Calculated properties

Al₅P₄Sb (No. 82)
functional: PET-OMat-S (machine-learned potential)
lowest optical phonon at the zone centre (negative if imaginary): 116.4 cm⁻¹
mean lattice thermal conductivity at 300 K: 23.98 W/(m K)
lattice thermal conductivity across the c axis at 300 K: 24.46 W/(m K)
lattice thermal conductivity along the c axis at 300 K: 23.01 W/(m K)
mean lattice thermal conductivity at 300 K with a single isotope of each element: 24.19 W/(m K)

NbCrBa₂S₅O (No. 107)
functional: r²SCAN
remark: not the ground state
volume: 21 Å³/atom

GaAgGeO₄ (No. 82)
functional: HISS
calculated band gap: 3.8 eV

Ca₄SbAs (No. 123)
functional: GGA-PBEsol
elastic constant C33: 84.61 GPa
elastic constant C44: 16.40 GPa
Drude plasma energy (mean over directions): 2.987 eV
Drude plasma energy (in the basal plane): 2.965 eV
Drude plasma energy (along c): 3.032 eV
resistivity times mean free path, ρλ (mean over directions): 26.03 10⁻¹⁶ Ω m²

Mg₂S₃O (No. 4)
functional: GGA-PBEsol
mean electronic relative permittivity: 6.052
long-wavelength refractive index (mean over directions): 2.460

Ca₂SeH₂ (No. 164)
functional: r²SCAN+D4
formation energy: -1.3 eV/atom

Ba2LaRuO6 (P-1), +0.5% biaxial strain in the (100) plane
functional: MACE-MPA-0+D3(BJ) (machine-learned potential)
remark: not the ground state
lowest optical phonon at the zone centre (negative if imaginary): 49.72 cm⁻¹

La2Co2SnSi (P4mm)
functional: r²SCAN
volume: 22 Å³/atom